Calculated properties

sodium- and aluminum-codoped wurtzite ZnO, with 8.33% and 8.33% of cation sites occupied, respectively, stress-free, one quasi-random Zn40Na4Al4O48 cell
functional: HSE06 hybrid DFT
remark: not checked against measurements
low-frequency dielectric constant for E ⊥ c, clamped cell: 8.33
static k value along c at fixed strain: 9.19